Mn2Ag4GaSn (space group R-3m, No. 166) | PBEsol | density of states within about 0.2 eV of the Fermi level: 0.339 states/eV per atom | spin polarisation near the Fermi level: -17.42 % | largest spin moment on one atom: 3.809 μB
α′-Ag3In (space group Pm-3m) | LDA | density of states within about 0.2 eV of the Fermi level: 0.311 states/eV per atom
Ru2CoNiAl4 (space group R-3m, No. 166), uniaxially strained by +2.4% along [0001] | PBEsol | density of states within about 0.2 eV of the Fermi level: 0.224 states/eV per atom
MnZnAsBr (space group P3m1), at 4 GPa | LDA | density of states within about 0.2 eV of the Fermi level: 0.417 states/eV per atom | mean Fermi velocity: 3.897 10⁵ m/s | spin polarisation near the Fermi level: -32.51 % | largest spin moment on one atom: 4.228 μB
MoTi3Si4 (space group Pmmm) | WC | density of states within about 0.2 eV of the Fermi level: 0.603 states/eV per atom
V2RuFe (space group P4/mmm, No. 123) | RPBE | density of states within about 0.2 eV of the Fermi level: 1.158 states/eV per atom | spin polarisation near the Fermi level: 28.41 % | largest spin moment on one atom: 1.846 μB
PdPt3Si4 (space group Amm2, No. 38) | r²SCAN | density of states within about 0.2 eV of the Fermi level: 0.128 states/eV per atom
TaHf2NbGe4 (space group Pmmm), -1.2% biaxial strain in the (001) plane | PBE+D3(BJ) | density of states within about 0.2 eV of the Fermi level: 0.453 states/eV per atom | energy relative to the unstrained cell: 2.775 meV/atom | mean in-plane stress, positive in tension: -2.172 GPa
NiAl7 (space group Cmmm, No. 65) | PBEsol (remark: doubtful: the k-mesh, or the interpolation on it, may be too coarse) | density of states within about 0.2 eV of the Fermi level: 0.388 states/eV per atom
L12 NbRu3 (space group Pm-3m) | PBE | density of states within about 0.2 eV of the Fermi level: 1.164 states/eV per atom | mean Fermi velocity: 4.618 10⁵ m/s | shear modulus (Hill average): 131.3 GPa | Young's modulus (Hill average): 339.4 GPa | elastic constant C11: 389.7 GPa | elastic constant C12: 213.2 GPa
Ni2GeSi (space group Pmn21, No. 31), under uniaxial strain of +1.5% in the [001] direction, other dimensions fixed | vdW-DF-cx | density of states within about 0.2 eV of the Fermi level: 0.306 states/eV per atom
Nb3Rh (space group Pm-3n, No. 223), (001) in-plane biaxial strain of +1.6%, no out-of-plane cell relaxation | WC | density of states within about 0.2 eV of the Fermi level: 0.772 states/eV per atom
Ta2W3CN4 (space group P-6m2) | PBE | density of states within about 0.2 eV of the Fermi level: 0.398 states/eV per atom
Zr2Ag (space group I4/mmm, No. 139), at 3 GPa | LAK | density of states within about 0.2 eV of the Fermi level: 0.540 states/eV per atom | mean Fermi velocity: 4.543 10⁵ m/s
AuIn4 (space group I4/mmm) | PBE | density of states within about 0.2 eV of the Fermi level: 0.411 states/eV per atom
InGaNAs (space group Pm, No. 6), under uniaxial strain of +1% in the [010] direction, other dimensions fixed | r2SCAN+rVV10 | density of states within about 0.2 eV of the Fermi level: 0.084 states/eV per atom